{"formula": "P-doped SiGe (F-43m, 7.3×10²⁰ cm⁻³, 3.12% of Si sites substituted)", "case": "chemically ordered alloy, periodic neutral impurities, r2SCAN lattice of the undoped host, spin-orbit coupling neglected", "xc": "LAK on r2SCAN geometries", "remark": "the same calculation in HSE06 missed its lab check", "theoretical Δ(E_C − E_V) of the pristine host with the same density n of jellium-compensated electrons [eV]": -0.003, "m*_opt (undoped host + jellium, same electron concentration) [mₑ]": 0.376, "Drude plasma frequency of the pristine host with the same electron concentration and a uniform compensating background [eV]": 1.64}
{"formula": "neutral Na atom interacting with a neutral Ga atom in vacuum", "case": "energies in the center-of-mass system, collision at zero impact parameter, lowest state found", "xc": "scalar-relativistic Hartree-Fock", "remark": "not checked against measurements", "distance of closest approach r_0 at E = 1000 eV [Å]": 0.4386, "distance of closest approach r_0 at E = 3000 eV [Å]": 0.2887}
{"formula": "Cl-capped silicon (100)-(2×1) surface, one Cl on each atom of the dimers", "case": "inhibitor layer of aniline (bound by aniline + Cl* → C6H6N* + HCl), in-plane cell area 1.18 nm²", "xc": "rev-vdW-DF2//r2SCAN+rVV10", "remark": "r2SCAN+rVV10 missed its lab check on layers' densities and losses; this layer may not form", "ΔE_rxn per added molecule, 0 → 0.8 nm⁻² [eV]": 0.34, "ΔE_rxn per added molecule, 0.8 → 1.7 nm⁻² [eV]": 0.19, "ΔE_rxn per added molecule, 1.7 → 2.5 nm⁻² [eV]": 0.14, "ΔE_rxn per added molecule, 2.5 → 3.4 nm⁻² [eV]": -0.02, "ΔE_rxn per added molecule, 3.4 → 4.2 nm⁻² [eV]": 1.16}
{"formula": "pristine Mo(110)", "case": "ordered monolayer of the carboxylic acid C19H38O2 (R-COOH → RCOO* + ½ H2, R = octadecyl), packing density 4.09 molecules/nm², 2 per supercell", "xc": "BEEF-vdW on rev-vdW-DF2 geometries", "remark": "not checked against measurements; a carboxylate has bent over, and binds through its carbon too", "ΔE_rxn per molecule (vs uncoated surface + gas, negative if favourable) [eV]": -2.79}
{"formula": "amorphous SiOCN with 11% H (modelled as Si40O40N18C10H14)", "case": "one Ne atom, at one cell's bottleneck, in a ring of 8 Si, 1 C, 2 N and 5 O atoms, centred 2.13 Å from the nearest atom of the undisturbed glass, closest contact Ne to H 2.23 Å", "xc": "transition-state theory on r2SCAN+rVV10", "remark": "not checked against measurements; the glass is a bond-switching model; uncertain by an order of magnitude or more; a real film may be far more permeable", "common logarithm of that cell's permeation coefficient in mol/(m s Pa) for a dilute gas at 25 °C": -13.9, "common logarithm of that cell's permeation coefficient in mol/(m s Pa) for a dilute gas at 200 °C": -13.7, "common logarithm of that cell's permeation coefficient in mol/(m s Pa) for a dilute gas at 400 °C": -13.6}
{"formula": "CrB-type NbB", "xc": "PBEsol + Boltzmann transport", "remark": "the same calculation in r2SCAN missed its lab check", "ρ_a(673 K), phonon-limited [μΩ-cm]": 31.1, "electron-phonon resistivity at 673 K along [010] [μΩ-cm]": 22.2, "ρ_ph along the c axis at 673 K [μΩ-cm]": 20.6, "direction-averaged phonon-limited resistivity at 673 K [μΩ-cm]": 23.9}
{"formula": "w-AlN", "case": "lithium substitutional on aluminum, under the most favourable growth conditions for the dopant, Δμ_Li = -0.56 eV and Δμ_Al = -2.23 eV relative to the elemental phases", "xc": "r2SCAN with HSE06 band edges + a polaron self-interaction correction", "remark": "not checked against measurements", "formation energy (charge -1, Fermi level at VBM) [eV]": 5.70}
{"formula": "HfCp(NMe2)3 adsorbed on bare Si0.5Ge0.5(100), with buckled dimers (p(2×2))", "case": "coverage 0.82 × 10¹⁴ cm⁻², molecular state", "xc": "r2SCAN+rVV10", "remark": "partly dissociated, with a bond stretched by over 18%; one random arrangement of the alloy; at best metastable, as a reacted form is lower in r2SCAN+rVV10", "net Bader charge of the adsorbate [e]": -0.17, "vacuum energy level shift on adsorption [eV]": -1.09}
{"formula": "InGaZnO₄ (amorphous, quench rate = 270 K/ps)", "case": "O atom (bonded to 2 Ga and 2 Zn; 2.46 Å from the defect) at interstitial H (charge -1; as H on metal; nearest metals Zn at 1.7 Å, In at 1.9 Å, Zn at 2.6 Å, Ga at 2.8 Å and Ga at 3.0 Å)", "xc": "HSE06 on r2SCAN geometries", "remark": "such values missed their lab check; a learned potential made the glass; usually not the lowest form at this charge", "oxygen-17 quadrupolar coupling C_Q [MHz]": 3.71}
{"formula": "amorphous oxide of In and Ga in the atomic ratio 1:1", "case": "O atom (bonded to 1 In and 2 Ga; 2.70 Å from the defect) at interstitial H (charge -1; as H on metal; nearest metals Ga at 1.8 Å, In at 2.0 Å, In at 2.7 Å, In at 3.1 Å and In at 3.4 Å)", "xc": "DFT-r2SCAN", "remark": "not checked against measurements; a learned potential made the glass; usually not the lowest form at this charge; includes a lasting rearrangement of the glass; without the cell's charged background, about 0.2 eV higher per unit of positive charge; with the core hole its sign may differ", "O 1s XPS binding energy shift (initial-state approximation) referenced to the mean of all O sites in the defect-free film [eV]": 0.10, "initial-state chemical shift of the O 1s XPS binding energy from the same atom's defect-free value [eV]": -0.06}
{"formula": "amorphous oxide of In and Zn in the atomic ratio 1:1", "case": "O atom (of a hydroxyl; neighbours Zn at 2.02 Å (which has 4 O), In at 2.21 Å (6 O), Zn at 2.27 Å (5 O); H at 0.990 Å; 0.99 Å from the defect) at interstitial H (charge +1; as a hydroxyl; nearest metals Zn at 2.4 Å, In at 2.5 Å, Zn at 2.6 Å, In at 2.6 Å and In at 2.7 Å)", "xc": "LAK ΔSCF on r2SCAN geometries", "remark": "a learned potential made the glass; without the cell's charged background, about 0.2 eV higher per unit of positive charge", "E_B(O 1s) − ⟨E_B(O 1s, defect-free film)⟩ [eV]": 1.34}
{"formula": "hydroxylated α-Al2O3(0001), with 15.3 bridging OH per nm²", "case": "band of the Si-N stretch of N bonded to two C and Si (one mode per cell) at the reacting site after the step O-H* + SiMe2(NMe2)2 → O-SiMe2(NMe2)* + HNMe2, 1.4 nm² cell", "xc": "rev-vdW-DF2", "remark": "such values missed their lab check in r2SCAN+rVV10; the product may have lower forms", "harmonic wavenumber [cm^-1]": 598}
{"formula": "Ir", "sg": "Fm-3m", "case": "F trapped at a vacancy, vacancies in equilibrium, under 1 bar each of HF and H2, if no compound forms", "xc": "PBEsol on rescaled r2SCAN geometries", "remark": "not checked against measurements", "base-10 logarithm of the solid solubility of fluorine at 100 °C in atoms per matrix atom": -67.6, "base-10 logarithm of the solid solubility of fluorine at 400 °C in atoms per matrix atom": -38.9, "base-10 logarithm of the solid solubility of fluorine at 800 °C in atoms per matrix atom": -25.5}
{"formula": "Hf(CH₃O)₄ + HCl → Hf(CH₃O)₃Cl + CH₃OH (gas-phase protonolysis)", "xc": "r2SCAN-D4//ωB97X-D3(BJ)", "remark": "the same calculation in ωB97M-V missed its lab check on transition metals' reaction enthalpies", "reaction enthalpy ΔH_r (298 K) [kJ mol⁻¹]": -38.2}
{"formula": "a-SiO₂ surface at a coverage of 4.1 OH/nm²", "case": "band of the rock of CH3 bonded to N (the higher in wavenumber of 2 such; 3 modes per cell) at the reacting site before the step O-H* + O-Hf(NEtMe)3* → (O)2Hf(NEtMe)2* + HNEtMe (earlier: Hf(NEtMe)4 binds at O-H and loses NEtMe as HNEtMe), 1.5 nm² per periodic cell", "xc": "r2SCAN+rVV10", "remark": "such values missed their lab check in r2SCAN+rVV10; one small patch, and a learned potential made the glass", "min. harmonic freq. in the band [cm^-1]": 1224, "harmonic frequency ω of the band's highest-frequency mode [cm^-1]": 1251, "harmonic wavenumber for polarization perpendicular to the surface [cm^-1]": 1235, "harmonic IR band position for light polarized parallel to the surface [cm^-1]": 1241}
{"formula": "3C-SiC", "sg": "F4̄3m", "case": "interstitial tantalum, in the q = +3 charge state", "xc": "r2SCAN + T-matrix", "remark": "not checked against measurements; the defect's scattering is probably a little low; a weak resonance can come from the cell's size", "resonance frequency for phonon scattering [THz]": 2.9}
{"formula": "the aqueous cleavage of the B-F bond of [B(OH)F2-F]⁻ by water (helped by HF)", "case": "3 further explicit waters, etchant at 1 mol/L, dissociative path", "xc": "LC-ωPBE-D3(BJ)/SMD//B3LYP-D4", "remark": "this method missed its lab check; the change with temperature is unreliable; rough, as its top isn't a saddle", "lg(k/s⁻¹) per bond from Eyring theory at 80 °C and c(etchant) = 1 mol/L": -2.0}
{"formula": "aqueous oxidation of the Si-H bond of SiH(SiH3)2-H (a cluster model of silicon) by H2O2 with NH3", "case": "3 further explicit waters, etchant at 1 mol/L, its parts already together, an alternative to the lowest path found, one-step oxidation", "xc": "DLPNO-CCSD(T)/CBS//B3LYP-D4 plus ωB97M-V/SMD solvation", "remark": "this method missed its lab check", "activation free energy at 25 °C (largest rise from the reactants or any earlier minimum) [kJ mol⁻¹]": 103.3}
{"formula": "AlCl* → Al* + Cl* on Al-terminated Al₃Ti(110)", "xc": "optB88-vdW//rev-vdW-DF2", "remark": "the same calculation in rev-vdW-DF2 missed its lab check", "activation energy from the adsorbed reactant [eV]": 0.67, "transition-state energy relative to the gas-phase reactant [eV]": -1.30}
{"formula": "bare Cu(111) surface", "case": "reaction [C12H28NSi]* + Hf(NMe2)4 → NMe2* + [C12H28NSi]Hf(NMe2)3* (Hf(NMe2)4 = tetrakis(dimethylamido)hafnium) at a full inhibitor layer of (dimethylamino)dimethyl(octyl)silane (bound by SiMe2(nOct)(NMe2) → SiC12H28N* + ½ H2; 1.3 per nm²), in-plane cell area 1.48 nm²", "xc": "r2SCAN+rVV10", "remark": "not checked against measurements", "final-state energy with products adsorbed, relative to reactants at infinite separation [eV]": 0.38}
{"formula": "bare W(110)", "case": "MoCl5 adsorbed on a full inhibitor layer of methanethiol (bound by MeSH → CH3S* + ½ H2; 8.1 per nm²), 1.48 nm² cell, gas at 10 Pa", "xc": "transition-state theory on optB88-vdW//r2SCAN+rVV10", "remark": "not checked against measurements; each molecule is taken to wait as the bound ion; the adsorbed precursor is ionized, so this holds only at about one per cell; with estimated vibrations", "log10 of the equilibrium fractional coverage by the intact molecule at 400 °C, ignoring reactions": 0.0}
{"formula": "MoO₂Cl₂ on mono-H-terminated Ge(100)-(2×1), both dimer atoms carrying one H each", "case": "coverage 0.78 × 10¹⁴ cm⁻², molecular state", "xc": "HSE06-D3//r2SCAN+rVV10", "remark": "not checked against measurements; at best metastable, as a reacted form is lower in r2SCAN+rVV10", "adsorption energy E_ads (negative = exothermic) [eV]": -0.68}
{"formula": "the Σ5 (001) twist grain boundary in fluorite CoSi2", "xc": "RPBE", "remark": "not checked against measurements; may include another fault beside the boundary; a lower structure may exist", "grain boundary energy [J/m2]": 1.072}
{"formula": "the gas-phase reaction VO(NMe2)3 → VO(NMe2)2 + NMe2", "xc": "CCSD(T)//PBE0-D3(BJ)", "remark": "not checked against measurements", "enthalpy of bond dissociation at 298 K [kJ mol⁻¹]": 298.5}